DFT results

* the transition state of the gas-phase protolysis Ga(CH3)3 + CH3C(O)OH → Ga(CH3C(O)O)(CH3)2 + CH4, singlet path: ωB97X-D3(BJ) modulus of the imaginary frequency ω‡ 1189 cm^-1, q$_{Hirshfeld}$ (first reactant fragment) 0.02 e
* regular Si-N bond adjacent to the Si$_{3}$N$_{4}$/Si(001) interface, 1.8 Å into the amorphous Si3N4 from interface 1, total charge 0, reaction: among the atoms of Si-N + H2O, a step that breaks Si-N and O-H and forms Si-O and N-H: r2SCAN+rVV10 (remark: one path at one site in one model; a more direct path may be much lower; not checked against measurements) energy of the transition state with respect to the neutral site plus free H$_{2}$O 1.26 eV
* hydroxyl-terminated monoclinic HfO$_{2}$($\bar{1}$11) with 2.3 terminal and 2.3 bridged OH per nm², band of the bend of OH bonded to two Hf (the higher in wavenumber of 2 such; one mode per cell) at the reacting site before the step OH* + MeSO3H → O3SMe* + H2O, A$_{cell}$ = 1.3 nm²: PBEsol (remark: such values missed their lab check in r2SCAN+rVV10) harmonic wavenumber 1147 cm^-1
* zinc-blende InP [F-43m], N on P's site next to a vacancy of In, charge -2, spin 1/2, about Cs symmetry: r2SCAN on HSE06 geometries summed spin population Σρ(In) 0.03 electrons, summed spin population Σρ(N) 0.01 electrons, summed spin population Σρ(P) 0.96 electrons